Compound, System, Theory, Remark, log10 of the uptake rate ratio of Cu(111) to ZrO2 at 150 °C, log10 of the uptake rate ratio of Cu(111) to ZrO2 at 250 °C
"bare Cu(111) versus hydroxylated monoclinic ZrO2(-111), with 4.5 bridging OH per nm²", "initial uptake of (cyclopentadienyl)trimethoxohafnium with no inhibitor, precursor at 10 Pa", transition-state theory on rev-vdW-DF2//r2SCAN+rVV10 (no better than guessing on published processes), "this method missed its lab check on sticking probabilities; first steps on ideal surfaces, not a film's selectivity; this approach missed its lab check on selectivity; uptake on ZrO2 may be too high", -7.6, -7.7